Simulation summary

B<sub>2</sub>NP (No. 160), +0.8% uniaxial deformation along [0001]; GFN1-xTB (tight binding); E(ε) − E(0) 0.960 meV atom⁻¹; tension-positive uniaxial stress 4.274 GPa
PdPtNi<sub>2</sub>Si<sub>4</sub> (No. 6), +3% uniaxial deformation along [010]; PET-OMat-S (machine-learned potential); atomic volume 13.8 Å³/atom
SrBrI, nanosheet; PBE; hole eff. mass (directional harmonic avg.) 0.886 mₑ
B<sub>6</sub>N<sub>5</sub>P (No. 8), (001) in-plane biaxial strain of -1.2%; HSE06@PBE; calculated VBM–CBM gap 2.03 eV
ordered Ga<sub>0.25</sub>Al<sub>0.75</sub>N (No. 215), under an applied pressure of 16 GPa; LDA; wavenumber of the lowest-lying optical phonon at the Brillouin zone centre (negative if imaginary) 248.4 1/cm; direction-averaged optical dielectric constant 4.660; directionally averaged long-wavelength refractive index 2.159; birefringence (n<sub>e</sub> − n<sub>o</sub>) 0.000
diniobium pentoxide (No. 55), (001) in-plane biaxial strain of +1.5%; HSE06; calculated VBM–CBM gap 3.75 eV; vs measured: Nb2O5 (phase not stated): band gap = 3.4 eV (n-type)
MoSeTe (No. 187); PBE+D3(BJ) (remark: doubtful); m<sub>e</sub>* 0.47 mₑ
4H-carborundum, under an applied pressure of 5 GPa; PBE0@PBE; calculated VBM–CBM gap 3.85 eV; vs measured: SiC (4H, P63mc) at ambient pressure: band gap = 3.26 eV (indirect)
ordered In<sub>0.5</sub>Ga<sub>0.5</sub>As (No. 166); CHGNet 0.3.0 (machine-learned potential); wavenumber of the lowest-lying optical phonon at the Brillouin zone centre (negative if imaginary) -114.6 1/cm
Ba<sub>2</sub>CoZnS<sub>4</sub> (No. 123); r2SCAN (remark: doubtful); maximum local spin moment 1.798 μ_B
Co2NiAg (P3m1), +0.5% uniaxial strain along [0001]; PET-OMat-S (machine-learned potential); E(ε) − E(0) 0.218 meV atom⁻¹; tension-positive uniaxial stress 1.094 GPa
Sn<sub>2</sub>Si<sub>4</sub>C<sub>5</sub>Ge (No. 156); rev-vdW-DF2; electronic density of states near the Fermi level (within about 0.4 eV) 0.155 states/eV per atom